DFT results

With r2SCAN+U, we obtain for UCr₂O₆ in P3̄1m, #162 a B_0 of 218 GPa.
Calculations on NaMoO2(AsO4) in Pna21 with HSE06 yield a calculated E_g^dir of 4.14 eV.
Calculations on B₄C in Cm, #8 with HSE06 yield a calculated E_g^dir of 4.13 eV. In experiments on B4C (icosahedral, R-3m), the band gap is 2.0 eV.
Calculations on Zn₁₅HgO₁₆ in Cm, #8 with r2SCANh yield a D_calc of 6.20 g/cm³ and a formation energy with respect to competing phases of 20 meV/atom.
Calculations on N₆SO₂ in C2/c, #15 with r2SCAN+rVV10 yield a lattice energy U_L of 70.0 kJ mol⁻¹.
With r²SCAN, we obtain for AuFe₃N(2 1 0) surface in Pm3̄m, #221 a vacuum work function of 4.25 eV.
Calculations on CuTe₂I(1 0 2) surface in P2₁/c, #14 with r2SCAN+rVV10 yield an E_surf of 0.27 J/m².
With r²SCAN, we obtain for Al₂Cu₃Ti in P3̄m1, #164 an E_form of -0.27 eV/atom.
Calculations on interstitial C in PbS in Cmcm with r2SCAN+rVV10, against HSE06's band edges yield a donor level below the CBM of 0.64 eV, an E_A − E_V of 0.97 eV and a trap depth of the deepest defect level, relative to the nearest band edge of 0.64 eV.
Calculations on cubic N2O4 in Im-3 with r2SCAN+rVV10 yield a B_0 of 14 GPa. As measured, N2O4 (ionic nitrosonium nitrate) has a bulk modulus of 45 GPa (zero-pressure value from equation of state).
With r2SCAN+U, we obtain for MgAs₂O₆ in P3̄1m, #162 (no spin) a D_calc of 5.00 g/cm³.
With r²SCAN, we obtain for WNbTiBi₅O₁₅ in Cc, #9 a shear modulus of 51 GPa and a Young's modulus of 121 GPa.
With r2SCAN+rVV10, we obtain for MoIn₂O₆ in P4₂/mnm, #136 an E_form of -1.95 eV/atom.
With r2SCAN+rVV10, we obtain for Hg₂CuBSe₄(1 0 2) surface in I4̄, #82 an E_surf of 0.39 J/m².
Calculations on MnMo₂B₂(2 2 1) surface in P4/mbm, #127 with r²SCAN yield a vacuum work function of 4.45 eV.
With r2SCAN+rVV10, we obtain for Rb2Sr(SeO3)2 in R-3m a shear modulus of 18 GPa and a Young's modulus of 48 GPa.